Computed values

AgAs2Cs5 (R-3m, rhombohedral) | HSE06 hybrid DFT | calculated least direct gap: 1.93 eV | calculated band gap with spin-orbit coupling: 1.49 eV
half-Heusler AuMnSb | r2SCAN meta-GGA | net magnetic moment: 1.26 μB per atom
AuCa6Rh2 (Immm, orthorhombic) | r2SCAN meta-GGA | net spin moment (with spin-orbit coupling): 0.43 μB per formula unit
AgGaSc (P63/mmc, hexagonal) | r2SCAN meta-GGA | states at the Fermi level: 0.59 per eV per atom